First-principles data

formula, space group, case, functional, remark, top zone-centre optical mode [cm^-1]
Sn2STe, R-3m, at 2 GPa, rVV10, without LO-TO splitting, 162